Calculated properties

Calculations on trigonal Mg6Pd2Zn (space group P-3m1) with r²SCAN yield a density of states within about 0.2 eV of the Fermi level of 0.257 states/eV per atom.

With r²SCAN, we obtain for the (10-10) surface plane of hexagonal ErAuSn (space group P63mc) (4.0 Å film) (remark: doubtful: the average over energy may be far from the value at the Fermi level itself, and can even change the other way) a density of states within about 0.2 eV of the Fermi level of 1.485 states/eV per atom.

With r²SCAN, we obtain for the (010) surface of Ti3Pt2PdZn2Al (space group Amm2) (6.4 Å film) a density of states within about 0.2 eV of the Fermi level of 0.986 states/eV per atom.

Calculations on the (0001) surface of MgNi2Cu3 (space group R-3m) (18.8 Å film) with BLYP (remark: doubtful) yield a density of states within about 0.2 eV of the Fermi level of 0.678 states/eV per atom.

With PBEsol, we obtain for the (110) surface of MnRh5In4 (space group P4/mmm) (8.9 Å film) a density of states within about 0.2 eV of the Fermi level of 0.700 states/eV per atom, a spin polarisation near the Fermi level of 16.66 % and a largest spin moment on one atom of 3.816 μB.

Calculations on the (100) surface plane of tetragonal LaZnAs2 (space group P4/nmm) (4.1 Å film) with PBEsol (remark: doubtful) yield a density of states within about 0.2 eV of the Fermi level of 0.603 states/eV per atom.

Calculations on the (001) surface of Ta2WMo8 (space group C2/m) (13.6 Å film) with HSE06 yield a density of states within about 0.2 eV of the Fermi level of 0.593 states/eV per atom.

Calculations on a freestanding sheet of 1T-niobium ditelluride (1 layer) with r²SCAN yield a density of states within about 0.2 eV of the Fermi level of 0.718 states/eV per atom.

With TM, we obtain for the (100) surface plane of monoclinic PtPd6Ag2 (space group C2/m) (12.4 Å film) a density of states within about 0.2 eV of the Fermi level of 1.469 states/eV per atom.

Calculations on monoclinic Sr2In2Al (space group C2/m) with PBEsol yield a density of states within about 0.2 eV of the Fermi level of 0.501 states/eV per atom, a shear modulus (Hill average) of 24.08 GPa, a Young's modulus (Hill average) of 59.55 GPa, a Poisson's ratio (Hill average) of 0.237, a longitudinal speed of sound in a polycrystal of 3.806 km/s and a transverse speed of sound in a polycrystal of 2.236 km/s.

With HSE06, we obtain for the (001) surface plane of orthorhombic Hf2Au8Zn (space group Immm) (6.3 Å film) a density of states within about 0.2 eV of the Fermi level of 0.234 states/eV per atom.

Calculations on orthorhombic ordered Hf0.5Zr0.5Ge (space group Pmc21) with TM yield a density of states within about 0.2 eV of the Fermi level of 0.210 states/eV per atom.

Calculations on the (10-10) surface of Pd6AlSn2 (space group P-62m) (12.1 Å film) with PBEsol yield a density of states within about 0.2 eV of the Fermi level of 0.365 states/eV per atom.

With r²SCAN+SOC, we obtain for orthorhombic Au2SnBi (space group Pmmn) a density of states within about 0.2 eV of the Fermi level of 0.396 states/eV per atom.

Calculations on the (11-20) surface of Pt2Ga2Al (space group P-3m1) (12.7 Å film) with r²SCAN+SOC yield a density of states within about 0.2 eV of the Fermi level of 0.282 states/eV per atom.

With PBEsol, we obtain for the (110) surface plane of monoclinic InGa4Al (space group C2/m) (11.8 Å film) (remark: doubtful) a density of states within about 0.2 eV of the Fermi level of 0.378 states/eV per atom.